- bilayer of boron phosphide on WSSe (Se-W-S from the bottom) in AbA Bc stacking, stacking listed bottom to top, anions in uppercase, layers strained to a common in-plane lattice constant: rev-vdW-DF2 with spin-orbit coupling (remark: not checked against measurements) K-point valence band edge referenced to the upper vacuum level -5.356 eV, layer-resolved VBM weight (layer 1, numbered bottom to top) 2 %, layer-resolved VBM weight (layer 2, numbered bottom to top) 98 %, E$_{CBM}$(K) − E$_{vac}$ (top side) -4.501 eV, projected weight of the lowest-energy conduction band state on layer 1 from the bottom 14 %, projected weight of the lowest-energy conduction band state on layer 2 from the bottom 86 %
- GeSi$_3$ (P-4m2, tetragonal), cobalt-for-silicon substitution, at the 1c lattice site of an ordered alloy, surrounded by 4 silicon atoms averaging 2.36 Å from the site: r2SCAN with HSE06 band edges (remark: this method missed its lab check on levels) ZPL energy for electron capture by the +1 charge state 0.63 eV
- H diffusion along the Σ5 (001) twist grain boundary in bcc Mo: DFT (PBEsol) (remark: the same calculation in r2SCAN missed its lab check) solute segregation energy from the preferred site in bulk molybdenum (negative for binding) -0.96 eV
- monoclinic (P21/c) Hf0.5Zr0.5O2 with N on 3.12% of the anion sites and F on 3.12% of the anion sites, stress-free, one quasi-random Hf16Zr16O60N2F2 cell: r2SCAN+rVV10 beta angle of the monoclinic unit cell 99.4 °, volume per cation 34.84 Å^3
- cubic diamond (C), substitutional cobalt impurity, net magnetization 1 μB (q = 0), 2 μB (q = -1): DD-r2SCAN (remark: such values missed their lab check) reorganization energy in charge state 0, from the optimized geometry of charge state -1 0.23 eV, Huang–Rhys factor S for relaxation in charge state 0 from the geometry of charge state -1 4.4, effective vibrational quantum ħΩ at charge 0 along the generalized coordinate Q between charge states 0 and -1 53 meV, reorganization energy in charge state -1, from the optimized geometry of charge state 0 0.24 eV, Huang–Rhys factor S for relaxation in charge state -1 from the geometry of charge state 0 4.5, effective vibrational quantum ħΩ at charge -1 along the generalized coordinate Q between charge states 0 and -1 54 meV
- aqueous Si–N hydrolysis assisted by H$_3$PO$_4$ at the SiH-NH corner site of a Si$_4$(NH)$_6$ cage cluster model of silicon nitride with the remaining corners capped by H, associative alternative to the lowest reaction path identified, at 1 M etchant with 3 more explicit waters: ωB97M-V/SMD//B3LYP-D4 (remark: this method missed its lab check; ωB97M-V's Si-N barriers are far below those from measured etch rates) Gibbs energy of activation at 25 °C taken as the largest increase from the reactants or any preceding minimum 19.7 kJ mol⁻¹
- aqueous conversion of [Hf(C2O4)2(OH)2(H2O)]²⁻ (pentagonal bipyramidal, singlet, ligand bound by 4 carboxyl O) to [Hf(C2O4)2(OH)2(H2O)2]²⁻ (dodecahedral, singlet, ligand bound by 4 carboxyl O), balanced by liquid water; ligand, in any protonation state: oxalate: LC-ωPBE-D3(BJ)/SMD//B3LYP-D4 with no outer waters (remark: not checked against measurements) standard Gibbs free energy change at 25 °C 32.0 kJ mol⁻¹
- monoclinic O$_2$Zr, palladium-for-zirconium substitution, net magnetization 1 μB (q = -1), 0 μB (q = -2), metastable geometry for q = -1: HSE06 hybrid DFT (remark: such values missed their lab check) reorganization energy in charge state -1, from the optimized geometry of charge state -2 0.91 eV, Huang–Rhys factor S for relaxation in charge state -1 from the geometry of charge state -2 39, effective vibrational quantum ħΩ at charge -1 along the generalized coordinate Q between charge states -1 and -2 18 meV, reorganization energy in charge state -2, from the optimized geometry of charge state -1 1.43 eV, Huang–Rhys factor S for relaxation in charge state -2 from the geometry of charge state -1 53, effective vibrational quantum ħΩ at charge -2 along the generalized coordinate Q between charge states -1 and -2 23 meV
- bare Ru(0001), ordered monolayer of the phosphonic acid C10H6F17O3P (R-PO(OH)2 → RPO3H* + ½ H2, R = 1H,1H,2H,2H-perfluorodecyl): optB88-vdW on rev-vdW-DF2 geometries (remark: this kind of calculation missed its lab check) most stable coverage by energy per molecule (among 2.27, 2.65 and 3.17) 3.17 molecules/nm²
- amorphous In-Ga-Zn oxide (In:Ga:Zn = 2:3:1), O atom (bonded to 1 In, 1 Ga and 1 Zn; 3.43 Å from the defect) at an O vacancy (charge 0; the missing O was bonded to 1 In and 2 Ga; nearest metals In at 1.3 Å, Ga at 1.8 Å, Ga at 2.4 Å, In at 3.3 Å and Zn at 3.5 Å): LAK on r2SCAN geometries (remark: such values missed their lab check; a learned potential made the glass) ¹⁷O quadrupole coupling C_Q (eQV_zz/h) 4.19 MHz
- interstitial Cl in amorphous In-Ga-Zn oxide (In:Ga:Zn = 5:1:3), at a site where it rests at charge -1 as a chloride ion, with Cl bonded to Zn at 2.32 Å, In at 2.64 Å, Zn at 2.69 Å, Zn at 2.76 Å, Fermi level at the conduction band minimum, against ½Cl2: DD-PBE0 (remark: a learned potential made the glass; not checked against measurements; one site in one model; includes a lasting rearrangement of the glass) E$_{form}$, charge state -1 -1.47 eV
- amorphous In-Ga mixed oxide with a molar In-to-Ga ratio of 1:2, O atom (bonded to 3 In and 1 Ga; 3.00 Å from the defect) at interstitial H (charge -1; as H on metal; nearest metals In at 1.8 Å, In at 1.9 Å, Ga at 2.6 Å, Ga at 3.0 Å and Ga at 3.1 Å): HSE06 on r2SCAN geometries (remark: such values missed their lab check; a learned potential made the glass; usually not the lowest form at this charge; includes a lasting rearrangement of the glass) ¹⁷O quadrupole coupling C_Q (eQV_zz/h) 3.25 MHz
- amorphous mixed oxide of indium, gallium and zinc in the atomic proportions 3:2:1, O atom (bonded to 3 In and 1 Zn at 1.93 to 2.55 Å), defect-free quenched configuration #6: HSE06 on r2SCAN geometries (remark: such values missed their lab check; a learned potential made the glass) ¹⁷O quadrupole coupling C_Q (eQV_zz/h) 3.50 MHz
- adsorbate-free InSb(110), reaction Ga(C2H5)3(g) → Ga(C2H5)2* + C2H5* (dissociative adsorption; Ga(C2H5)2 goes to the Sb atom and C2H5 to the In atom) at two bonded surface atoms (bare In and bare Sb), periodic surface cell, 1.80 nm²: r2SCAN+rVV10 Bader charge on the reacting Sb atom in the transition state -0.62 e, Bader charge on the reacting In atom in the transition state 0.63 e, Bader charge on the reacting Ga atom in the transition state 1.07 e, Bader charge on the reacting C atom in the transition state -0.36 e
- amorphous mixed oxide of indium, gallium and zinc in the atomic proportions 4:1:1, O atom (bonded to 1 In, 1 Ga and 1 Zn; 3.29 Å from the defect) at an O vacancy holding two H (charge +2; as one H on metal and a hydroxyl; the missing O was bonded to 3 In and 1 Zn; nearest metals In at 2.1 Å, In at 2.3 Å, Zn at 2.3 Å, In at 2.6 Å and Ga at 3.3 Å): HSE06 on r2SCAN geometries (remark: such values missed their lab check; a learned potential made the glass) ¹⁷O quadrupole coupling C_Q (eQV_zz/h) 6.13 MHz
- clean β-Ga$_2$O$_3$(010) surface, Mo atom (in ClMoO2; bonded to 2 O and Cl, and to 2 O of the surface) of reacted MoO2Cl2 (split into ClMoO2 (on Ga and O) and Cl (on Ga)), θ = 0.73 nm⁻²: r2SCAN on r2SCAN+rVV10 geometries (remark: the surface is metastable, as it has a lower form; other products may be lower; less sure, as electrons probably drifted into a level that the hole pulls down) Q$_{Bader}$ of Mo (final state, incl. core-hole charge) 2.35 e, change in adsorbate Bader electron population from the ground state to the core-hole state (overestimates electron transfer) 0.76
- cubic In$_2$O$_3$, magnesium-for-indium substitution, q = -1, point group S$_6$: HSE06 at r2SCAN's lattice average Mg–O bond length over 6 bonds to the defect Mg 2.156 Å
- short-circuited Ru(0001)/HfO$_2$(111)/Ru(0001) capacitor with a polar Pca2_1 film, 6 cation planes thick, hcp Ru strained to fit the film, abrupt single-domain model, polarization counted from cubic fluorite, with 1/2 O removed and 1/2 N added for each outermost cation at its top interface, polarized away from the top interface: r2SCAN+rVV10 (remark: the same calculation in HSE06 missed its lab check) electron barrier Φ$_e$ at the interface with negative bound polarization charge 2.02 eV, Φ$_n$ (P pointing toward the interface) 2.34 eV, hole barrier height for polarization directed away from the interface 2.94 eV, hole SBH at the interface on the head side of the polarization vector 2.62 eV
- (111) face of bare nickel, ordered monolayer of the amine C18H39N (R-NH2 → RNH2*, R = octadecyl), 1-molecule cell, 3.85 molecules/nm²: rev-vdW-DF2 (remark: not checked against measurements) reaction energy per molecule relative to the uncoated surface and gas-phase molecules (negative = favorable) -2.25 eV, grafting energy per unit area from the vapour onto the ungrafted surface (negative = favourable) -8.7 eV/nm², bare-surface work function Φ$_0$ 5.38 eV
- interstitial H near the interfaces of ZrO$_2$ over SiO$_2$ on Si(001), 0.7 Å into a-SiO$_2$ from interface 2 (first SiO$_2$-ZrO$_2$ interface), bonded to 1 O for q = +1, to 1 Zr for q = -1: HISS (remark: one site in one model; its depth differs with its charge; the same calculation in HSE06 missed its lab check) +1/-1 CTL with respect to the VBM of Si 0.79 eV
- CH$_3$_ads → CH$_2$_ads + H_ads on aluminum-terminated NiAl(100): harmonic transition-state theory on optB88-vdW//rev-vdW-DF2 (remark: the same calculation in rev-vdW-DF2 missed its lab check on barriers) log10 of the forward rate constant in s⁻¹ at 200 °C -0.7, log10 of the forward rate constant in s⁻¹ at 300 °C 1.5, log10 of the forward rate constant in s⁻¹ at 400 °C 3.0, log10 of the reverse reaction rate per site in s⁻¹ at unit coverages and 300 °C -0.7
- ZrSiO$_4$ glass, one Ne atom, most stable site in a single supercell, center 2.82 Å from the nearest unperturbed host atom, shortest guest–host distance d(Ne–O) = 2.83 Å: r2SCAN on r2SCAN+rVV10 geometries (remark: not checked against measurements; a learned potential made the glass) solution energy E$_{sol}$ (gas-phase reference, negative = bound) -0.04 eV
- a free-standing (-111) film of 6 cation layers cut from monoclinic (P21/c) Hf0.5Zr0.5O2, Hf and Zr in alternate planes, bare, doped with 1 Ce for Hf per 44 Å² cell, dopants in the outermost cation layer: r2SCAN+rVV10 (remark: this method missed its lab check) Ce segregation energy relative to the film centre, negative when favourable -1.080 eV per Ce
- Ge(100)(2×1) with two H atoms per dimer (one on each Ge), etch step (*Ge)2(*GeH)GeF + F2(g) → (*Ge)2GeF2 + *GeHF (F2 breaking the Ge-Ge dimer bond), supercell cross-section 1.28 nm²: r2SCAN+rVV10 (remark: its k-points omit Γ, so the gap may be too wide) pre-reaction highest occupied energy level of the slab with respect to vacuum -5.22 eV, slab LUMO energy vs. vacuum before the reaction step -3.83 eV, highest occupied eigenvalue of the reacted slab, referenced to the vacuum level, with no gas-phase products present -5.33 eV, lowest unoccupied energy level of the slab relative to vacuum after the reaction step and removal of any gaseous product -3.86 eV
- Ti(N(CH$_3$)$_2$)4 adsorbed on the Si/Ti-terminated (0001) surface of Ti$_5$Si$_3$: rev-vdW-DF2 shortest Ti-Ti bond length at the adsorbate/surface interface 3.03 Å, minimum adsorbate–surface N–Ti distance 2.15 Å, longest Ti-N bond length in the adsorbate 2.10 Å, longest C-N bond length in the adsorbate 1.49 Å
- 4H-CSi, nitrogen in an interstitial position next to an arsenic-for-silicon substitution, 4H polytype, +1 charge state, C1 symmetry: PBEsol at r2SCAN's lattice nitrogen–carbon bond distance in the defect center 1.350 Å
- polar o-phase HfO$_2$ (Pca2_1) doped with La on 6.25% of cation sites, with 1.56% of the O sites vacant for charge compensation and a further 1.56% vacant uncompensated, cell relaxed to zero stress, single Hf$_{30}$La$_2$O$_{62}$ SQS, all units switched together through Pbcm, oxygen penetrating the cation planes: r2SCAN+rVV10 (remark: not checked against measurements; an electronic state is unsure; a structure wasn't relaxed in its final electronic state; sensitive to the k-mesh or electronic state) polarization switching barrier 133.2 meV per formula unit, total energy change on polarization reversal with the dopant configuration frozen -0.3 meV per formula unit
- β-Si$_3$N$_4$(0001) at surface densities of 6.0 F nm⁻² and 6.0 NH nm⁻², etch step (*N)SiF3 + COF2(g) → *N(COF) + SiF4(g) (COF2 breaking the last Si-N back bond; once the site has reacted with 2 HF), supercell cross-section 1.50 nm²: HSE06-D3(BJ)//r2SCAN+rVV10 with a ωB97M-V cluster correction (remark: not checked against measurements; a better way to the gas may need less) energy required to desorb the volatile reaction product 0.33 eV
- zinc-blende GeSi, cobalt in an interstitial position, an ordered alloy, charge 0, spin 3/2, about Td symmetry, nucleus: Si with 4 Ge at 2.40 Å, 7.21 Å from the atom with the most spin, mean of 4 alike: r2SCAN on HSE06 geometries (remark: the isotropic part lacks core polarization) isotropic hyperfine constant a(²⁹Si) -3.17 MHz, ²⁹Si anisotropic HFCC A$_{aniso}$ (A∥ = A$_{iso}$ + 2A_aniso) -0.06 MHz
- HfO$_2$ (Pca2$_1$, orthorhombic), silicon-for-hafnium substitution, net magnetization 0 μB (q = 0), 1 μB (q = -1), metastable geometry for q = 0: r2SCAN meta-GGA (remark: from an extrapolated curve; such barriers missed their lab check, and real ones can be far lower) electron capture barrier E$_b$ (classical, CCD, initial charge state q = 0) 0.15 eV, non-radiative electron-capture barrier by Marcus theory, starting from charge state 0 0.13 eV, hole capture barrier from Marcus theory (initial charge state -1) 0.72 eV
- polar orthorhombic (Pca21) ZrO2 with Sc on 3.12% of the cation sites and Cl on 1.56% of the anion sites, stress-free, one quasi-random Zr31ScO63Cl cell, uniform polarization reversal with oxygen crossing the cation planes, through Pbcm: r2SCAN meta-GGA (remark: the same calculation in r2SCAN+rVV10 missed its lab check; real films switch at far lower fields) E$_c$,int from the path's maximum slope, forward direction 13.2 MV/cm, backward-switching intrinsic E$_c$, from the steepest gradient of the energy–polarization path 13.2 MV/cm
- α-quartz GeO$_2$, diffusion of interstitial argon, path: the lowest for long-range travel along one line, charge 0: HSE06 hybrid DFT (remark: not checked against measurements) lowest principal value of the migration dipole tensor, P$_{saddle}$ − ⟨P$_{ground}$⟩ with the ground state averaged over its orientations (positive when it dilates the lattice) -5.6 eV, middle principal value of the elastic dipole difference between the transition state and the orientational average of the ground state, positive for expansion 1.3 eV, maximum eigenvalue of the elastic dipole difference P$_{saddle}$ − ⟨P$_{gs}$⟩, with ⟨ ⟩ the average over orientations (positive = expansive) 5.5 eV